First-principles data

* AlBa2 (I4/mmm), V_Al^{×}, 27-site supercell: r²SCAN mean outward shift of the defect site's first shell of neighbours 0.022 Å, largest shift of a host atom 0.069 Å
* AgPt6W (P4/mmm), V_Pt^{×} (next to 8 Pt and 4 W), 32-site supercell: r²SCAN mean outward shift of the defect site's first shell of neighbours -0.080 Å, largest shift of a host atom 0.116 Å
* Pd12Sn3Ti (P4/mmm), V_Pd^{×} (site 5 of 5), 32-site supercell: r²SCAN mean outward shift of the defect site's first shell of neighbours -0.033 Å, largest shift of a host atom 0.082 Å
* Al2GaLa5 (I4/mcm), V_Ga^{×}, 32-site supercell: r²SCAN mean outward shift of the defect site's first shell of neighbours -0.084 Å, largest shift of a host atom 0.839 Å
* Nb3As2P (Imm2), neutral P-on-As antisite (site 2 of 3), 36-atom cell: r²SCAN mean outward shift of the defect site's first shell of neighbours -0.043 Å, largest shift of a host atom 0.045 Å
* Y2Pt4CuGe3 (P-4m2), neutral Pt vacancy (site 2 of 3), 30-atom cell: r²SCAN mean outward shift of the defect site's first shell of neighbours -0.204 Å, largest shift of a host atom 0.210 Å
* LiNbO6Sc2 (R3), V_Nb^{×}, 40-site supercell: HSE mean outward shift of the defect site's first shell of neighbours 0.302 Å, largest shift of a host atom 0.473 Å
* MgRh2Ni (I-4m2), neutral Rh vacancy (site 2 of 2), 32-atom cell: r²SCAN mean outward shift of the defect site's first shell of neighbours -0.031 Å, largest shift of a host atom 0.238 Å
* Sc5Fe2Cu (Fmmm), neutral Sc-on-Cu antisite, 32-atom cell: r²SCAN mean outward shift of the defect site's first shell of neighbours 0.151 Å, largest shift of a host atom 0.217 Å
* MgMnPd14 (P4/mmm), V_Pd^{×} (site 4 of 5), 32-site supercell: r²SCAN mean outward shift of the defect site's first shell of neighbours -0.045 Å, largest shift of a host atom 0.077 Å
* SrPdF6 (R-3), neutral Sr vacancy, 32-atom cell: r²SCAN mean outward shift of the defect site's first shell of neighbours 0.045 Å, largest shift of a host atom 0.107 Å
* O8Pd3Sb (R-3m), V_O^{×} (next to 2 Pd and 1 Sb), 24-site supercell: r²SCAN mean outward shift of the defect site's first shell of neighbours -0.080 Å, largest shift of a host atom 0.382 Å
* Au4Cu (I4/mmm), V_Au^{×} (next to 8 Au and 4 Cu), 25-site supercell: r²SCAN mean outward shift of the defect site's first shell of neighbours -0.054 Å, largest shift of a host atom 0.069 Å
* BiHfZr (I4mm), V_Bi^{×}, 27-site supercell: r²SCAN mean outward shift of the defect site's first shell of neighbours -0.035 Å, largest shift of a host atom 0.152 Å
* Ir2SbY5 (Fmmm), Ir_Sb^{×}, 32-site supercell: r²SCAN mean outward shift of the defect site's first shell of neighbours -0.104 Å, largest shift of a host atom 0.203 Å
* C2N4Ta3W3 (P3m1), V_C^{×} (next to 6 W), 48-site supercell: r²SCAN mean outward shift of the defect site's first shell of neighbours -0.019 Å, largest shift of a host atom 0.028 Å
* SrScSb (P4/nmm), neutral Sr vacancy, 24-atom cell: r²SCAN mean outward shift of the defect site's first shell of neighbours 0.048 Å, largest shift of a host atom 0.212 Å
* As2Ga3Sb (P-4m2), As_Sb^{×}, 24-site supercell: r²SCAN mean outward shift of the defect site's first shell of neighbours -0.124 Å, largest shift of a host atom 0.127 Å
* BaSnNb2O8 (P-1), neutral O vacancy (site 1 of 3), 36-atom cell: HSE mean outward shift of the defect site's first shell of neighbours -0.322 Å, largest shift of a host atom 0.394 Å
* NpSbSe (P4/nmm), V_Sb^{×}, 24-site supercell: GGA-PBEsol mean outward shift of the defect site's first shell of neighbours -0.083 Å, largest shift of a host atom 0.222 Å
* La2ScPd4Si3 (P-4m2), neutral La vacancy, 30-atom cell: r²SCAN mean outward shift of the defect site's first shell of neighbours -0.031 Å, largest shift of a host atom 0.236 Å
* In4As3Sb (P-4m2), neutral In vacancy (next to 2 As and 2 Sb), 32-atom cell: r²SCAN mean outward shift of the defect site's first shell of neighbours -0.357 Å, largest shift of a host atom 0.464 Å
* C2Nb2TiW (Pm), V_C^{×} (next to 2 Nb, 1 Ti and 3 W), 24-site supercell: r²SCAN mean outward shift of the defect site's first shell of neighbours -0.029 Å, largest shift of a host atom 0.133 Å
* SnPt2SSe5 (P3m1), neutral S vacancy, 36-atom cell: r²SCAN+D3(BJ) mean outward shift of the defect site's first shell of neighbours 0.093 Å, largest shift of a host atom 0.200 Å